First-principles data

Compound & System & Method & Remark & Nuclear quadrupole coupling constant C_Q of ⁶⁷Zn [MHz] & EFG tensor asymmetry \\
\hline
InGaZnO4 in a low-density amorphous state at 4.75 g/cm³ & Zn atom (bonded to 3 O; to 4 O without the defect; 1.83 Å from the defect) at an O vacancy (charge 0; the missing O was bonded to 1 In, 1 Ga and 1 Zn; nearest metals In at 1.6 Å, Ga at 1.7 Å, Zn at 1.8 Å, In at 3.7 Å and Zn at 4.0 Å) & r2SCAN & such values missed their lab check; a learned potential made the glass & -17.9 & 0.88 \\